Within revPBE+SOC, MoP [P-6m2] (-1.6% biaxial strain in the (0001) plane) is found to have a density of states within about 0.2 eV of the Fermi energy of 0.370 states/eV per atom and an average electron speed at the Fermi level of 6.446 10⁵ m/s.